Sb substituting for Sn (site 1 of 2) in HfZrSn2Se8 (space group P3m1) (1 in 6) was studied in r2SCAN+rVV10, where its calculated gap between the highest occupied and lowest unoccupied levels equals 0.000 eV. Within DFT-r2SCAN, the (10-10) surface plane of Ni-Sn compound NiSn (space group P6/mmm) (10.6 Å film) is found to have a density of states within about 0.2 eV of the Fermi energy of 0.610 states/eV per atom.